Computed values

I₄Sb in Imma | PBE+D2 (remark: doubtful) | N(E) within ~0.4 eV of EF: 0.701 states/eV per atom
AlN₃P₂ in C2/m, biaxial ε∥ = +1%, (001) plane | vdW-DF-C09 | N(E) within ~0.4 eV of EF: 0.151 states/eV per atom
HfPt3Te8 in C2/m | DFT-LDA | N(E) within ~0.4 eV of EF: 0.434 states/eV per atom
Al₃CoIr₂ in C2/m, +2.4% strain along [010], no Poisson relaxation | DFT (PBE) (remark: doubtful) | N(E) within ~0.4 eV of EF: 0.343 states/eV per atom | spin polarization near EF: 14.97 %